DFT results

Calculations on a pair of substitutional manganese atoms on the Al sublattice of Al (aluminium) [Fm-3m] (108-atom host supercell) with r²SCAN yield a Mn–Mn interatomic distance (most energetically favourable geometry identified) of 4.87 Å.